DFT results

1T-ZrS2; DFT-PBE; NAC-corrected ω_max at Γ 333 cm⁻¹
wurtzite CdSe [P63mc]; DFT-HSE06; NAC-corrected ω_max at Γ 204 cm⁻¹; vs measured: zone-centre LO phonon 26.1 meV (bulk)
Aurivillius-phase SrBi2Nb2O9 [Cmc21]; revPBE; NAC-corrected ω_max at Γ 831 cm⁻¹
Be [P63/mmc]; PBE+D3 (remark: the same as without the splitting, since it has no polar mode); NAC-corrected ω_max at Γ 753 cm⁻¹
T′-Nd2CuO4 [I4/mmm]; r²SCAN+rVV10 (remark: with HSE06's ε∞); NAC-corrected ω_max at Γ 630 cm⁻¹
AlSb [F-43m]; revPBE+D3; NAC-corrected ω_max at Γ 340 cm⁻¹; zone-centre longitudinal optic mode frequency 340 cm⁻¹; vs measured: zone-centre LO phonon 42 meV, or 339 cm⁻¹ (infrared reflectivity)
rock-salt LiCl [Fm-3m]; DFT-PBE; NAC-corrected ω_max at Γ 383 cm⁻¹; zone-centre longitudinal optic mode frequency 383 cm⁻¹; vs measured: zone-centre LO phonon 398 cm⁻¹ (NaCl type, infrared reflectivity oscillator fit)
alpha-Cr2O3; r²SCAN+D3 (remark: with HSE06's ε∞); NAC-corrected ω_max at Γ 754 cm⁻¹
Co3O4 [Fd-3m]; HSEsol; NAC-corrected ω_max at Γ 761 cm⁻¹
chalcopyrite CdSiP2; PBE+D3; NAC-corrected ω_max at Γ 505 cm⁻¹
WOCl4 [I4]; r²SCAN+D4; NAC-corrected ω_max at Γ 921 cm⁻¹
anatase TiO2 [I41/amd]; HSEsol; NAC-corrected ω_max at Γ 901 cm⁻¹
V2AlC MAX phase; r²SCANh (remark: the same as without the splitting, since it is a metal in r²SCANh); NAC-corrected ω_max at Γ 710 cm⁻¹
gahnite (ZnAl2O4); r²SCAN+D4; NAC-corrected ω_max at Γ 837 cm⁻¹
cubic Ag2MoO4; PBE+D3 (remark: D3 may have made this false); NAC-corrected ω_max at Γ 839 cm⁻¹
rutile MgF2 [P42/mnm]; r²SCAN, harmonic; NAC-corrected ω_max at Γ 624 cm⁻¹
NaCl-type SrO; r²SCAN+D4; NAC-corrected ω_max at Γ 473 cm⁻¹; zone-centre longitudinal optic mode frequency 473 cm⁻¹; vs measured: zone-centre LO phonon 487 cm⁻¹ (cubic)
beta-SiC; DFT-PBEsol; NAC-corrected ω_max at Γ 957 cm⁻¹; zone-centre longitudinal optic mode frequency 957 cm⁻¹; vs measured: zone-centre LO phonon 972 cm⁻¹ (3C, bulk value)
corundum-type Mg4Ta2O9 [P-3c1]; DFT-r2SCAN; NAC-corrected ω_max at Γ 827 cm⁻¹
cubic AlN [F-43m]; r²SCAN+rVV10; NAC-corrected ω_max at Γ 915 cm⁻¹; zone-centre longitudinal optic mode frequency 915 cm⁻¹; vs measured: zone-centre LO phonon 902 cm⁻¹ (zincblende)
SrFe2As2 [I4/mmm]; vdW-DF2 (remark: the same as without the splitting, since it is a metal in vdW-DF2); NAC-corrected ω_max at Γ 233 cm⁻¹
delafossite CuInO2; DFT-r2SCAN; NAC-corrected ω_max at Γ 722 cm⁻¹
InTe [Fm-3m]; optB86b-vdW (remark: the same as without the splitting, since it is a metal in optB86b-vdW); NAC-corrected ω_max at Γ 86.7 cm⁻¹
rock salt LaS; LAK (remark: the same as without the splitting, since it is a metal in LAK); NAC-corrected ω_max at Γ 242 cm⁻¹
ZnCo2O4 [Fd-3m]; r²SCANh; NAC-corrected ω_max at Γ 748 cm⁻¹
LiF [Fm-3m]; r²SCAN+D4; NAC-corrected ω_max at Γ 663 cm⁻¹; zone-centre longitudinal optic mode frequency 663 cm⁻¹; vs measured: zone-centre LO phonon 659 cm⁻¹ (NaCl type)
monoclinic CuO [C2/c]; rev-vdW-DF2 (remark: the same as without the splitting, since it is a metal in rev-vdW-DF2); NAC-corrected ω_max at Γ 525 cm⁻¹
covellite CuS [P63/mmc]; r²SCAN+D4 (remark: the same as without the splitting, since it is a metal in r²SCAN+D4); NAC-corrected ω_max at Γ 458 cm⁻¹
monoclinic Ga2S3 [Cc]; r²SCANh; NAC-corrected ω_max at Γ 441 cm⁻¹; vs measured: Ga2S3 (γ, F-43m): zone-centre LO phonon 10.8 THz (298 K, infrared reflectivity)
Cs2HfF6 [P-3m1]; DFT-PBE; NAC-corrected ω_max at Γ 555 cm⁻¹
Ta4AlC3 MAX phase; HSEsol (remark: the same as without the splitting, since it is a metal in HSEsol); NAC-corrected ω_max at Γ 746 cm⁻¹
K4Nb6O17 [Pna21]; r²SCAN, harmonic; NAC-corrected ω_max at Γ 937 cm⁻¹